Computed values

1. quartz (silicon dioxide) (P3₂21, no. 154), aluminum–hydrogen complex (Al_Si–Hᵢ), charge 0: DFT (r2SCAN) q_Bader(Si) for one atom 3.1 Å from the defect center 3.23 e, q_Bader(O) for one atom 3.3 Å from the defect center -1.62 e, q_Bader(O) for one atom 3.4 Å from the defect center -1.62 e, q_Bader(Si) for one atom 3.4 Å from the defect center 3.23 e, q_Bader(O) for one atom 3.7 Å from the defect center -1.62 e, q_Bader(Si) for one atom 3.8 Å from the defect center 3.22 e
2. Si(100)-(2×1) with two Cl atoms per dimer, one at each end, surface Si atom (bonded to 4 Si and Cl; 2.9 Å below the adsorbate-free surface's top heavy atom) beside intact adsorbed imidazole, coverage 0.85 per nm²: r2SCAN on r2SCAN+rVV10 geometries (remark: a bond of the surface opens) Si Bader charge (ground state) 0.47 e, Bader charge on Si in the core-hole state, including the charge of the hole -1.11 e
3. clean β-Si₃N₄(0001) surface, surface Si atom (bonded to 3 N, and to Cl of the adsorbate; 0.2 Å below the adsorbate-free surface's top heavy atom) beside the adsorbed product of the step HfCl3* → HfCl2* + Cl* (earlier: HfCl4 dissociates at its bond to Cl), coverage 0.67 per nm²: r2SCAN on r2SCAN+rVV10 geometries (remark: the surface is metastable, as it has a lower form; the product may have lower forms) Si Bader charge (ground state) 3.03 e, Bader charge on Si in the core-hole state, including the charge of the hole 2.88 e